According to RPBE, grain boundary diffusion of Nb in bcc Mo along the Σ3(112)[1-10] symmetric tilt boundary (remark: the same calculation in r2SCAN missed its lab check) has an E_seg relative to the most stable bulk Mo site (negative = bound) of 0.04 eV.